Calculated properties

Formula	Space group	Method	Result
monoclinic Cd2Hg2SSe3	Pm, No. 6	PBEsol	mean nearest-neighbour (NN) distance of mercury for a coordination number of 4 2.635 angstrom
Cd2Mg6Hg2S8TeSe	Pm	PBEsol	mean nearest-neighbour (NN) distance of mercury for a coordination number of 4 2.597 angstrom; mean nearest-neighbour (NN) distance of magnesium for a coordination number of 4 2.508 angstrom
CdHg2S3	Cmc21	r2SCAN	mean nearest-neighbour (NN) distance of mercury for a coordination number of 4 2.568 angstrom
Hg2ZnTe3	Cc	PBEsol	mean nearest-neighbour (NN) distance of mercury for a coordination number of 4 2.814 angstrom